With HSE06 on r2SCAN geometries, we obtain for an O atom (bonded to 1 In and 2 Ga; 3.58 Å from the defect) at interstitial H (charge +1; as a hydroxyl; nearest metals Ga at 2.4 Å, Ga at 2.5 Å, In at 2.6 Å, Ga at 2.9 Å and In at 3.3 Å) in amorphous InGaO_x (In/Ga = 1/2) (remark: such values missed their lab check; a learned potential made the glass; includes a lasting rearrangement of the glass) a quadrupole coupling C_Q of ¹⁷O of 5.31 MHz.

With LAK on r2SCAN geometries, we obtain for an O atom (bonded to 1 In and 2 Ga; 3.46 Å from the defect) at interstitial H (charge -1; as a hydroxyl; nearest metals Ga at 2.5 Å, Ga at 2.6 Å, In at 2.8 Å, Ga at 2.8 Å and Ga at 3.6 Å) in amorphous 1:4:1 indium-gallium-zinc oxide (remark: such values missed their lab check; a learned potential made the glass; metals trap two of the electrons, and in HSE06 such forms are almost never as stable as charge +1) a quadrupole coupling C_Q of ¹⁷O of 4.18 MHz.

With LAK on r2SCAN geometries, we obtain for an O atom (bonded to 3 Ga; 2.78 Å from the defect) at interstitial H (charge -1; as a hydroxyl; nearest metals Ga at 2.4 Å, Ga at 2.5 Å, Ga at 2.5 Å, Ga at 2.7 Å and Ga at 2.9 Å) in amorphous GaZnO_x (Ga/Zn = 5/1) (remark: such values missed their lab check; a learned potential made the glass; metals trap two of the electrons; includes a lasting rearrangement of the glass) a quadrupole coupling C_Q of ¹⁷O of 5.31 MHz.

Calculations on an O atom (bonded to 2 In and 1 Ga; 2.69 Å from the defect) at interstitial H (charge -1; as H on metal; nearest metals Ga at 1.6 Å, In at 2.1 Å, Ga at 3.0 Å, Ga at 3.1 Å and Ga at 3.4 Å) in amorphous In-Ga oxide (In:Ga = 2:1) with r²SCAN (remark: such values missed their lab check; a learned potential made the glass; usually not the lowest form at this charge) yield a quadrupole coupling C_Q of ¹⁷O of 4.59 MHz and a field-gradient asymmetry η of 0.14.

With HSE06 on r2SCAN geometries, we obtain for an O atom (bonded to 1 In and 2 Ga; 3.61 Å from the defect) at interstitial H (charge -1; as a hydroxyl; nearest metals Ga at 2.3 Å, Ga at 2.5 Å, In at 2.5 Å, In at 3.2 Å and In at 3.2 Å) in amorphous In-Ga oxide (In:Ga = 1:1) (remark: such values missed their lab check; a learned potential made the glass; metals trap two of the electrons, and in HSE06 such forms are almost never as stable as charge +1; includes a lasting rearrangement of the glass) a quadrupole coupling C_Q of ¹⁷O of 5.59 MHz.

Calculations on an O atom (bonded to 3 Ga at 1.87 to 1.93 Å) (the higher in coupling of 2 such) in amorphous GaZnO_x (Ga/Zn = 2/1) (defect-free, melt-quenched sample 6) with LAK on r2SCAN geometries (remark: such values missed their lab check; a learned potential made the glass) yield a quadrupole coupling C_Q of ¹⁷O of 5.63 MHz.

Calculations on an O atom (bonded to 2 In and 1 Zn; 3.96 Å from the defect) at interstitial H (charge +1; as a hydroxyl; nearest metals Ga at 2.4 Å, Ga at 2.6 Å, In at 2.8 Å, In at 3.1 Å and Zn at 3.3 Å) in amorphous InGaZnO4 of low density (5.24 g/cm³) with r²SCAN (remark: such values missed their lab check; a learned potential made the glass; includes a lasting rearrangement of the glass) yield a quadrupole coupling C_Q of ¹⁷O of 5.74 MHz and a field-gradient asymmetry η of 0.22.

With LAK on r2SCAN geometries, we obtain for an O atom (bonded to 2 In, 1 Ga and 1 Zn; 3.95 Å from the defect) at an O vacancy holding one H (charge -1; as H on metal; the missing O was bonded to 2 In and 1 Ga; nearest metals In at 1.9 Å, In at 2.1 Å, Ga at 2.4 Å, Ga at 3.3 Å and Ga at 3.4 Å) in amorphous 3:2:1 indium-gallium-zinc oxide (remark: such values missed their lab check; a learned potential made the glass; it may ionize in a larger cell; metals trap two of the electrons, and in HSE06 such forms are almost never as stable as charge +1) a quadrupole coupling C_Q of ¹⁷O of -2.87 MHz.

Calculations on an O atom (of a hydroxyl; neighbours Ga at 1.87 Å (which has 4 O), Zn at 2.08 Å (4 O), Zn at 2.20 Å (4 O); H at 0.974 Å; 0.97 Å from the defect) at interstitial H (charge +1; as a hydroxyl; nearest metals Zn at 2.5 Å, Ga at 2.5 Å, Zn at 2.6 Å, Zn at 2.9 Å and Zn at 3.1 Å) in amorphous GaZnO_x (Ga/Zn = 1/2) with LAK on r2SCAN geometries (remark: such values missed their lab check; a learned potential made the glass) yield a quadrupole coupling C_Q of ¹⁷O of -6.59 MHz and a field-gradient asymmetry η of 0.32.

Calculations on an O atom (bonded to 2 In and 2 Zn at 1.94 to 2.17 Å) in amorphous InZnO_x (In/Zn = 1/5) (defect-free, melt-quenched sample 4) with LAK on r2SCAN geometries (remark: such values missed their lab check; a learned potential made the glass) yield a quadrupole coupling C_Q of ¹⁷O of -1.06 MHz.

With LAK on r2SCAN geometries, we obtain for an O atom (bonded to 3 In and 1 Ga at 1.88 to 2.28 Å) in amorphous InGaO_x (In/Ga = 3/1) (defect-free, melt-quenched sample 6) (remark: such values missed their lab check; a learned potential made the glass) a quadrupole coupling C_Q of ¹⁷O of -3.24 MHz.

With r²SCAN, we obtain for an O atom (bonded to 3 In; to 4 In without the defect; 1.90 Å from the defect) at an O vacancy (charge 0; the missing O was bonded to 3 In; nearest metals In at 1.9 Å, In at 2.0 Å, In at 2.3 Å, In at 2.5 Å and In at 3.4 Å) in amorphous In2O3 (a-In2O3) (remark: such values missed their lab check; a learned potential made the glass; it may ionize in a larger cell; includes a lasting rearrangement of the glass) a quadrupole coupling C_Q of ¹⁷O of 4.93 MHz and a field-gradient asymmetry η of 0.16.